MnZr<sub>3</sub>Sc<sub>3</sub>Te<sub>2</sub> (P-62m, #189)
functional: DFT (r2SCAN)
(ρλ)_max (worst transport axis): 111 ×10⁻¹⁶ Ω m²